First-principles data

r2SCAN molecular dynamics run on (2×1)-reconstructed silicon (100) surface with one chlorine atom bonded to each dimer atom, one impact of a neutral 50 eV Kr atom, 0° incidence, line of flight 1.91 Å from Si located 1.2 Å under the top and 0.14 Å from Si located 2.5 Å under the top, surface temperature 0 K (remark: not checked against measurements; the slab is thin for this impact; one trajectory, not a mean) finished: kinetic energy of the scattered Kr = 2.04 eV, scattered Kr energy normalized to its incident energy = 4.1 %, kinetic energy of the Si ejected from the back = 15.13 eV, exit angle of the Si ejected from the back (from the normal) = 2 degrees, polar emission angle of reflected krypton, measured from the target normal = 2 degrees, scattering angle θ of reflected krypton (from the direction of incidence) = 178 degrees